1. Ge vacancy with added 3 H near the interface of pseudomorphic Si0.5Ge0.5 on Si(001), depth in Si0.5Ge0.5 = 3.5 Å, relative to interface 1: DFT-HSE06 (remark: one site in one model; a nearby site is lower; a lower state of another sort isn't counted; not checked against measurements) binding energy (positive if bound) relative to 3 separate atoms of interstitial H 8.1 Å into the Si0.5Ge0.5 (Fermi level at the VBM of Si0.5Ge0.5) 5.41 eV